Simulation summary

DFT (PBE) run on Al₃In₃Zr₂ (P-4m2, no. 115) finished: formation enthalpy = -0.26 eV/atom
DFT (PBEsol) run on HfSi₂C₃ (P3m1, no. 156) finished: formation enthalpy = 0.20 eV/atom
revPBE run on MoP (molybdenum phosphide) (P-6m2, no. 187) (remark: doubtful: it includes the strain energy of another functional's geometry) finished: formation enthalpy = -0.63 eV/atom
DFT (PBE) run on Al₅Mo (P6₃22, no. 182) finished: formation enthalpy = -0.25 eV/atom
DFT (PBE) run on VNbO₄ (Cmmm, no. 65) finished: formation enthalpy = -2.51 eV/atom
revPBE run on WN (tungsten mononitride) (P6₃mc, no. 186) (remark: doubtful: it includes the strain energy of another functional's geometry) finished: formation enthalpy = -0.02 eV/atom [lab value: WN (phase not stated): formation enthalpy = -24 kJ/mol]
DFT (PBE) run on YBaO₃ (Imma, no. 74) finished: formation enthalpy = -2.75 eV/atom
DFT-LDA run on In2AlAs3 (I-4m2) finished: formation enthalpy = -0.29 eV/atom
DFT (PBEsol) run on TiZrSr₂O₆ (Pmm2, no. 25) finished: formation enthalpy = -3.30 eV/atom
DFT (PBEsol) run on NiCoBa₂Se₄ (P4mm, no. 99) finished: formation enthalpy = -1.11 eV/atom
PET-OMat-S (machine-learned potential) run on NbTiH₄ (R-3m, no. 166) finished: formation enthalpy = -0.38 eV/atom
r2SCAN meta-GGA run on GaScYN₃ (P3m1, no. 156) finished: formation enthalpy = -1.35 eV/atom
DFT (PBE) run on AlCu₂Ni (P2/m, no. 10) finished: formation enthalpy = -0.24 eV/atom
r2SCAN meta-GGA run on SnAg (R-3m, no. 166) (remark: doubtful: it includes the strain energy of another functional's geometry) finished: formation enthalpy = 0.13 eV/atom
r2SCAN meta-GGA run on NiPtSi₂ (Cc, no. 9) (remark: doubtful: it includes the strain energy of another functional's geometry) finished: formation enthalpy = -0.58 eV/atom
DFT-LDA run on GaAl₄YN₆ (P3m1, no. 156) finished: formation enthalpy = -1.47 eV/atom
DFT (PBEsol) run on Zn₅SSe₄ (R3m, no. 160) finished: formation enthalpy = -0.69 eV/atom
DFT-LDA run on ScTiN2 (P4/mmm) (remark: doubtful) finished: formation enthalpy = -2.23 eV/atom
MACE-MPA-0 (machine-learned potential) run on Sn₂RbN₃O₁₂ (R-3, no. 148) finished: formation enthalpy = -0.64 eV/atom
WC run on NiMoRu₂ (P2/m, no. 10) finished: formation enthalpy = 0.21 eV/atom
DFT (PBE) run on Ge₂SbGaTe₅ (P3m1, no. 156) (remark: doubtful: it includes the strain energy of another functional's geometry) finished: formation enthalpy = -0.11 eV/atom
rSCAN run on MoTaN (I-4m2, no. 119) (remark: doubtful: it includes the strain energy of another functional's geometry) finished: formation enthalpy = -0.75 eV/atom
PBE+D3(BJ) run on Hg₂Cd₂S₃Te (P3m1, no. 156) finished: formation enthalpy = -0.33 eV/atom
revPBE run on PbCaTe₂ (P4/mmm, no. 123) finished: formation enthalpy = -1.03 eV/atom